Computed values

ErCu3Fe4O12 in Im-3, (100) surface, ending in half a plane of Fe over 2 O, from the bulk band edges by HSE06 hybrid DFT (remark: 4f levels left out) => electron affinity (EA) 5.34 eV